DFT results

Q: What does r2SCAN give for a Ga atom (neighbours O at 1.82, 1.82 and 1.87 Å; nearest metal In at 3.20 Å; 1.78 Å from the defect) with the most spin in its sphere at an O vacancy (charge +1; the missing O was bonded to 1 In and 2 Ga; nearest metals Ga at 1.8 Å, Ga at 2.1 Å, In at 2.6 Å, Ga at 3.3 Å and Zn at 3.6 Å) in amorphous In-Ga-Zn oxide (In:Ga:Zn = 3:2:1) (remark: not checked against measurements; a learned potential made the glass; it may ionize in a larger cell; this method's Ga and In couplings were 30 to 70% too small in two measured radicals; the isotropic part lacks core polarization; this form is never the stable one in HSE06)?
A: The isotropic ⁶⁹Ga hyperfine coupling is 1629 MHz, the principal ⁶⁹Ga hyperfine value (smallest in size) is 1571 MHz, the principal ⁶⁹Ga hyperfine value (middle in size) is 1571 MHz and the principal ⁶⁹Ga hyperfine value (largest in size) is 1746 MHz.

Task: estimate the r2SCAN molecular dynamics result for one impact of a neutral 14.3 eV Xe atom on clean Pt(111) (45° off normal, 0 K slab, initial line of flight 1.71 and 0.47 Å from two Pt atoms of the top layer, depth z positive into the slab from the outermost host atom) (remark: one trajectory, not a mean).
Answer: kinetic energy of the projectile (at 90.2 fs) 9.18 eV, kinetic energy of the projectile (at 108.3 fs) 7.47 eV, kinetic energy of the projectile (at 116.3 fs) 6.36 eV, kinetic energy of the projectile (at 129.1 fs) 6.78 eV, kinetic energy of the projectile (at 168.3 fs) 7.80 eV and kinetic energy of the projectile (at 206.7 fs) 7.81 eV

Q: What does ωB97M-V//ωB97X-D3(BJ) give for gaseous PtCl(CO)⁺ (singlet, cation of: carbonylchloroplatinum)?
A: The electronic energy of the triplet relative to the singlet is 0.38 eV.

Task: estimate the r2SCAN+rVV10 with HSE06 band edges result for B substituting for Ge (B(Ge)) in alpha-germanium(II) telluride (remark: spin-orbit coupling matters here, and is left out; this method missed its lab check).
Answer: transition level above valence band (+1/0) 0.35 eV and transition level below conduction band (+1/0) 0.37 eV

Task: estimate the rev-vdW-DF2 result for the elementary step CH₂CCHCH* + O* → CH₂CCHC* + OH* on Rh(111).
Answer: C-H distance in the transition state (breaking bond) 1.45 Å, H-O distance in the transition state (forming bond) 1.25 Å, magnitude of the transition state's imaginary frequency (rigid slab) 1683 cm-1, net Bader charge on the adsorbate in the transition state -1.06 e and zero-point correction to the forward barrier -0.15 eV

Task: estimate the r2SCAN+rVV10 result for a substrate-free ultrathin HfO₂ film (polar orthorhombic Pmn21 parent phase, (011) orientation, 5 cation layers) (hkl for a 3.4 × 5.1 × 3.8 Å cell, 1 × (F⁻ added on the + face, O → F on the − face) per 43 Å² cell) (remark: not checked against measurements; it may have no barrier to the lower form; only metastable).
Answer: mean bond length of F bound to 1 cation (at the polarization's positive face) 1.90 Å, mean Bader charge of F bound to 1 cation (at the polarization's positive face) -0.68 e, mean bond length of O bound to 3 cations (at the polarization's positive face) 2.15 Å, mean Bader charge of O bound to 3 cations (at the polarization's positive face) -1.32 e, mean bond length of O bound to 4 cations (at the polarization's positive face) 2.18 Å and mean Bader charge of O bound to 4 cations (at the polarization's positive face) -1.33 e

Task: estimate the ωB97M-V//ωB97X-D3(BJ) result for the gas-phase bond fission of C₂F₃Br yielding C₂F₃ + Br (parent molecule: bromotrifluoroethylene) (remark: not checked against measurements).
Answer: bond dissociation energy at 0 K 3.48 eV

Task: estimate the rev-vdW-DF2 on r2SCAN+rVV10 geometries result for single Pt atom on unsupported 1H-phase MoS₂ monolayer with one substitutional O at an upper-face S site (remark: not checked against measurements).
Answer: barrier to pass through the sheet from where it lands (from above) 4.71 eV and barrier to pass through the sheet from where it lands (from below) 4.94 eV

Q: What does transition-state theory on rev-vdW-DF2//r2SCAN+rVV10 (no better than guessing on published processes) give for the initial uptake of trimethylaluminium with no inhibitor on bare Cu(111) versus methylated amorphous SiO₂ (a model of SiOCH), with 2.8 Si-CH₃ and 1.4 OH per nm² (10 Pa precursor partial pressure) (remark: this method missed its lab check on sticking probabilities; first steps on ideal surfaces, not a film's selectivity; one patch of a glass that a learned potential made; the limits are for a further step that takes 1 s or no time; the slab may have a lower form; this approach missed its lab check on selectivity; uptake on Cu(111) may be too high)?
A: The lower limit of log10 of the uptake rate on Cu(111) over that on SiOCH (150 °C) is -7.5, the lower limit of log10 of the uptake rate on Cu(111) over that on SiOCH (250 °C) is -6.5, the lower limit of log10 of the uptake rate on Cu(111) over that on SiOCH (350 °C) is -5.4, the upper limit of log10 of the uptake rate on Cu(111) over that on SiOCH (150 °C) is 0.1, the upper limit of log10 of the uptake rate on Cu(111) over that on SiOCH (250 °C) is 0.4 and the upper limit of log10 of the uptake rate on Cu(111) over that on SiOCH (350 °C) is 0.7.

Task: estimate the r2SCAN on PBEsol geometries result for randomly placed interstitial C atoms in NiSi2 (space group Fm-3m) (5.8 per 100 lattice sites) (remark: many defects may have changed form on relaxing; not fully relaxed).
Answer: density of states at the Fermi level 0.24 states/(eV atom)

Task: estimate the one-shot HSE06 on r2SCAN+rVV10 orbitals and geometries result for a free-standing (001) film of 8 cation layers cut from polar orthorhombic (Pca21) Hf0.5Zr0.5O2 (polar axis c, Hf and Zr in alternate planes, in-plane lattice relaxed, with areas as cut, bare, faces named by its polarization as cut) (remark: not checked against measurements).
Answer: energy of the crystal that it was cut from relative to the bulk monoclinic (P21/c) phase 66.7 meV per cation

Q: What does r2SCAN + Boltzmann transport with a constant relaxation time give for antiperovskite La3AlN (space group Pm-3m) (r2SCAN structure) (remark: this method missed its lab check on Hall coefficients for a constant mean free path; without dispersion, so weakly bound layers or chains may lie too far apart)?
A: The ordinary weak-field Hall coefficient at 295 K (negative if electron-like) is -2.40 ×10⁻¹⁰ m³/C.

Task: estimate the PBEsol result for Ga₃Zr₂ (space group Fdd2, orthorhombic) (DFT-r2SCAN optimised structure, c0 < a0 < b0).
Answer: ballistic conductance per area (across the (111) plane) 0.437 ×10¹⁵ S/m²

Task: estimate the B2GP-PLYP-D3(BJ)//ωB97X-D3(BJ) result for the gas-phase dissociation RhCp(CO)(py) → Rh(CO)(py) + Cp (py: pyridine) (remark: not checked against measurements).
Answer: bond dissociation energy at 0 K 3.23 eV

Q: What does LAK on r2SCAN geometries give for an O atom (neighbours Ga at 1.95 Å (which has 4 O), Ga at 2.00 Å (4 O), In at 2.07 Å (4 O), Zn at 2.11 Å (5 O); 2.44 Å from the defect) at an O vacancy (charge +2; the missing O was bonded to 2 In, 1 Ga and 1 Zn; nearest metals Zn at 2.0 Å, In at 2.4 Å, Ga at 2.6 Å, In at 2.8 Å and Zn at 3.2 Å) in a-InGaZnO₄ model prepared by cooling at 3 K/ps (remark: such values missed their lab check; a learned potential made the glass)?
A: The quadrupole coupling C_Q of ¹⁷O is -2.90 MHz and the field-gradient asymmetry η is 0.67.

Task: estimate the PBEsol ΔSCF on r2SCAN+rVV10 geometries result for a C atom (in C6H18N3Si; bonded to 3 H and N; one of 6 alike) of reacted SiH(NMe2)3 (split into C6H18N3Si (on Co and Si) and H (on Co)) on bare CoSi2(111), ending in a Si-Co-Si trilayer (coverage 0.91 per nm²) (remark: not checked against measurements; other products may be lower).
Answer: core-level C 1s binding-energy shift (relative to C bonded to 3 H and N in gaseous SiH(NMe2)3, after adding the adsorbate-free surface's work function) 0.01 eV